HSE gives Ti$_5$SiO$_{12}$ in P1 (remark: doubtful: it includes the strain energy of another functional's geometry) a SiO$_2$–TiO$_2$ mixing energy (C2/c endmembers as reference) of 3.489 meV per atom.